Simulation summary

When thermal atomic layer deposition of Ru on Ru(0001) using RuOF4, HI and H2, pulsed in that order (doses: 10 Pa for 2 s then 100 Pa for 10 s then 100 Pa for 10 s, with 5 s purges) is calculated with a mean-field microkinetic model on r2SCAN+rVV10//rev-vdW-DF2 (worse than guessing on published processes) (remark: this model missed its lab check; depends on steps whose barriers are unknown; no growth of Ru, with solid RuO2 favoured; that may be false, as this functional puts deposition too far uphill), the net growth per cycle (GPC) of Ru at 100 °C is 0.00 atoms/nm².